Simulation summary

[r2SCAN] tetragonal ordered Hf0.5Ti0.5In in P4/mmm: DOS at the Fermi level = 0.51 per eV per atom
[r2SCAN] orthorhombic Pt6Fe2V in Fmmm: DOS at the Fermi level = 0.57 per eV per atom
[r²SCAN+rVV10] La4BBrCl4 in C2/m: DOS at the Fermi level = 0.46 per eV per atom
[r2SCAN] orthorhombic NiLa3 in Pnma: DOS at the Fermi level = 0.88 per eV per atom
[r2SCAN] orthorhombic Zn5Pd5Ca2 in Pmmm: DOS at the Fermi level = 0.30 per eV per atom
[r2SCAN] monoclinic FeHf2Sb in P2_1/m: DOS at the Fermi level = 0.51 per eV per atom
[r2SCAN] cubic InIrRuTi in F-43m: DOS at the Fermi level = 0.062 per eV per atom
[r2SCAN] Rh2Zn2Si in P4/mbm: DOS at the Fermi level = 0.40 per eV per atom
[r2SCAN] monoclinic Pt2Ba5 in C2/c: DOS at the Fermi level = 0.71 per eV per atom
[r2SCAN] rhombohedral Pd17Ba2 in R-3m: DOS at the Fermi level = 1.21 per eV per atom
[r2SCAN] trigonal Zn8Ag3Mg in P3m1: DOS at the Fermi level = 0.20 per eV per atom
[r2SCAN] monoclinic GaPdSr in P2_1/c: DOS at the Fermi level = 0.36 per eV per atom
[r2SCAN] rhombohedral CuPd4SrSb2 in R-3m: DOS at the Fermi level = 0.54 per eV per atom
[r2SCAN] tetragonal AgMg2Sc2 in I4/mmm: DOS at the Fermi level = 0.68 per eV per atom
[r2SCAN] hexagonal Pd3La2Sb in P6_3/mmc: DOS at the Fermi level = 0.25 per eV per atom
[r2SCAN] tetragonal RuMgLa2Sr2O8 in P4/mmm: DOS at the Fermi level = 0.11 per eV per atom
[r2SCAN] monoclinic Ga2Ag8Mg in C2/m: DOS at the Fermi level = 0.24 per eV per atom
[r2SCAN] orthorhombic IrRhTi2 in Cmmm: DOS at the Fermi level = 1.06 per eV per atom
[r2SCAN] orthorhombic MoW14V in Cmmm: DOS at the Fermi level = 0.35 per eV per atom
[r2SCAN] TaNbRhPt in Pmmm: DOS at the Fermi level = 0.65 per eV per atom
[r2SCAN] monoclinic RhAg2F6 in P2_1/c: DOS at the Fermi level = 0.45 per eV per atom
[r²SCAN+rVV10] monoclinic IrFe3Sr4Si4 in Pm: DOS at the Fermi level = 0.41 per eV per atom
[r2SCAN] orthorhombic MnVB3 in Cmcm: DOS at the Fermi level = 0.33 per eV per atom
[r2SCAN] tetragonal Ir2VTiCa in I-4m2: DOS at the Fermi level = 0.71 per eV per atom
[r2SCAN] monoclinic Cr2Mo5V5 in C2/m: DOS at the Fermi level = 0.64 per eV per atom
[r²SCAN+rVV10] monoclinic Nb6TeSe2 in C2/m: DOS at the Fermi level = 0.66 per eV per atom
[r2SCAN] orthorhombic Pt2Mg in Pnma: DOS at the Fermi level = 0.43 per eV per atom
[r2SCAN] monoclinic AgY5 in C2/m: DOS at the Fermi level = 0.94 per eV per atom
[r²SCAN+rVV10] monoclinic NpPa2Na3Se6 in C2/m: DOS at the Fermi level = 0.32 per eV per atom
[r2SCAN] orthorhombic InCu in Cmcm: DOS at the Fermi level = 0.31 per eV per atom
[r2SCAN] MnNiSi2 in Cm: DOS at the Fermi level = 0.12 per eV per atom
[r2SCAN] hexagonal Ru3Mo in P-6m2: DOS at the Fermi level = 0.97 per eV per atom